At the PBEsol + defect scattering theory level, monoclinic Al1 Au1 in P2₁/m (lattice parameter β = 92 deg) (remark: not checked against measurements; this defect holds the excess only below a site fraction of about 8e-07 at 400 °C) shows a residual resistivity per at.% of Au excess, dilute limit, compensating defect an Al vacancy on the 2e Al site whose nearest neighbour is Au at 2.59 Å of 21.8 micro-ohm cm.